[DFT (r2SCAN)] BaO5RhSr2 (space group Immm), (010) slab, 8.9-Å-thick slab: magnetic moment per atom = 0.11 μB/atom
[DFT (PBEsol)] FePt5 (space group P4/mmm), (110) slab, 3.9-Å-thick slab: magnetic moment per atom = 0.61 μB/atom